Simulation summary

At the DFT-r2SCAN level, Sr3In2 (space group C2/c) shows a formation energy of -0.48 eV/atom.

At the DFT-r2SCAN level, AlB2-type holmium diboride shows an electrons per atom (filled shells, Ho 5d) of 2.0, a band centre from the Fermi level (filled shells, Ho 5d) of -2.95 eV, an electrons per atom (filled shells, B 2p) of 2.4 and a band centre from the Fermi level (filled shells, B 2p) of -3.01 eV.